Calculated properties

niobium diselenide (P63/mmc, no. 194), Co_Nb (site 2 of 2), substituted fraction x = 1/12
functional: r2SCAN+rVV10
substitution energy: 2.70 eV

MgCd2Te3 (010) (Cc, no. 9), film 13.7 angstroms in thickness
functional: r2SCAN
γ_surf: 0.32 J/m²

BaAlGaO4 (P63, no. 173)
functional: r2SCAN
remark: doubtful
reciprocal of the direction-averaged inverse hole effective mass: 2.488 m0

Sc2S2BrI (Pmm2, no. 25), sheet, 1L nanosheet
functional: HSEsol
remark: doubtful
IP: 6.85 eV

Co2PdNi6 (001) (C2/m, no. 12), film 21.3 angstroms in thickness
functional: r2SCAN
net magnetization: 0.94 μ_B/atom

Ba3Sr3Ir3Al2Ga (Cm, no. 8)
functional: PBEsol
crystallographic density Dx: 5.674 g/cc
mean nearest-neighbour distance: 2.866 Å
cell length a: 7.470 Å
lattice parameter b: 12.95 Å
unit-cell edge length c: 8.688 Å
cell angle beta (conventional cell): 106.7 °

SrSc2O4 (Fd-3m), neutral Sr vacancy, 56-atom cell, from the pure elements
functional: MACE-MPA-0 (machine-learned potential)
formation energy: 7.42 eV

Ga4Al4P7As (P1, no. 1)
functional: r2SCAN+rVV10
calculated largest Eg near the Fermi energy: 1.714 eV
calculated gap between the highest occupied and lowest unoccupied levels: 1.714 eV

CsRbInBr5 (Pmmm)
functional: PBEsol+D3
ΔHf: -1.79 eV per atom

zinc molybdate (P2/c, no. 13), Cu_Zn, substituted fraction x = 1/4
functional: PBEsol+SOC
net spin magnetic moment per cell: 0.997 μ_B
maximum site-projected spin moment: 0.582 μ_B
max. abs. orbital moment on a single atom: 0.108 μ_B

alpha-sodium monouranate, Sr_Na, substituted fraction x = 1/8
functional: DD-RSH-CAM
remark: doubtful: the cells may be in different spin or electronic states, so their differences needn't come from the stated change
calculated largest Eg near the Fermi energy: 3.292 eV
calculated gap between the highest occupied and lowest unoccupied levels: 0.000 eV
maximum site-projected spin moment: 0.297 μ_B

YIr4Ga6, (001) film, ca. 9 Å thick, in the ordered crystal's own setting, outermost Ga sites occupied by Al
functional: vdW-DF2
WF: 4.33 eV

Ca2HgI4 (R-3m, no. 166), sheet, 1L nanosheet
functional: LDA
reciprocal of the direction-averaged inverse hole effective mass: 3.475 m0

La2PdAs (001) (Cmcm, no. 63), film 6.5 angstroms in thickness
functional: r2SCAN
electronic density of states near the Fermi level (within about 0.2 eV): 0.763 states/eV per atom

Fr2Se3 (Cmc21), (110) surface, 19.5 Å film
functional: r2SCAN
EA: 2.58 eV

Pd3Ni7 (C2/m, no. 12)
functional: PET-OMat-S (machine-learned potential)
ΔHf: 0.03 eV per atom

Au5Cu3 (Cmmm, no. 65), V_Cu^0 (next to 10 Au and 2 Cu), 32-atom supercell
functional: HSE06
electronic density of states near the Fermi level (within about 0.4 eV): 0.229 states/eV per atom

UPt (11-20) (R-3m, no. 166), film 5.7 angstroms in thickness
functional: PBEsol+SOC
electronic density of states near the Fermi level (within about 0.2 eV): 2.488 states/eV per atom
maximum site-projected spin moment: 1.340 μ_B
max. abs. orbital moment on a single atom: 0.941 μ_B

BaCuSn (P-6m2, no. 187), Cu_Sn^0, 24-atom supercell
functional: HSE06
electronic density of states near the Fermi level (within about 0.4 eV): 0.408 states/eV per atom

TlSe-type InGaTe2 (I4/mcm), (100) surface, 4.1 Å film
functional: TM
EA: 4.43 eV

InAl2NAs2, (11-20) film, ca. 8 Å thick, in the ordered crystal's own setting, outermost As sites occupied by P
functional: PBEsol+D3(BJ)-ATM+SOC
calculated bandgap: 0.87 eV

Pt3NiSe8 (R-3m, no. 166), Co_Pt, substituted fraction x = 1/12
functional: r2SCAN
remark: doubtful: it includes the strain energy of another functional's geometry
substitution energy: 0.51 eV

SrIr4Ga2Ge4 (I-42m, no. 121)
functional: HISS
calculated direct band gap: 0.822 eV

SrMgRh4 (F-43m, no. 216), V_Rh^0, 24-atom simulation cell, with respect to the elemental phases
functional: r2SCAN+D3(BJ)-ATM
formation energy: 1.07 eV